First-principles data

At the r2SCAN meta-GGA level, an O atom (bonded to 3 In and 1 Zn; 3.17 Å from the defect) at an O vacancy holding two H (charge +2; as one H on metal and a hydroxyl; the missing O was bonded to 1 In and 2 Zn; nearest metals Zn at 1.7 Å, In at 2.1 Å, Zn at 2.5 Å, In at 3.4 Å and In at 3.5 Å) in amorphous ternary oxide containing indium and zinc in a mole ratio of 2 to 1 (remark: not checked against measurements; a learned potential made the glass; without the cell's charged background, about 0.2 eV higher per unit of positive charge; with the core hole its sign may differ) shows an initial-state ΔBE(O 1s) vs. the O mean in the defect-free film of 0.04 eV and an initial-state oxygen 1s core-electron binding energy minus that of the same atom without the defect of 0.17 eV.
According to HSE06 hybrid DFT, an N dangling bond back-bonded to two Si with F added, near the interface of Si$_{3}$N$_{4}$ with the polar faces of Al$_{0.25}$Ga$_{0.75}$N (1.8 Å into the amorphous Si3N4 from interface 2, the N face, (000-1), of Al0.25Ga0.75N against Si3N4) (remark: one site in one model; the site was built around H, so may be tight; a lower structure may be missing; the passivant doesn't stay bonded at the defect; the defect moves or rebonds away from this site; not checked against measurements) has a BE w.r.t. free F atom (positive = bound, midgap E$_{F}$ in Al$_{0.25}$Ga$_{0.75}$N) of 2.28 eV and an energy gain on capture of a neutral F atom from vacuum (Fermi level at the Al$_{0.25}$Ga$_{0.75}$N conduction-band minimum, positive if exothermic) of 4.14 eV.